Simulation summary

Task: estimate the r²SCAN+rVV10 result for non-polar orthorhombic (Pbcn) HfO2 with Sc on 6.25% of the cation sites and compensating vacancies on 1.56% of the O sites (clamped to the polar phase's (001) plane at 0% biaxial strain, in its own lowest orientation, one quasi-random Hf30Sc2O63 cell).
Answer: mean Bader charge of Sc 2.12 e, mean Bader charge of Hf 2.74 e and mean Bader charge of O -1.37 e